First-principles data

NbAg4 in I4/m, on the lattice of NbPd4; HSE06 hybrid DFT; average DOS within approximately ±0.2 eV of the Fermi level: 0.719 states/eV per atom
Cd3ZnSeTe3 in Pmm2; RS-DDH; computed energy gap: 1.53 eV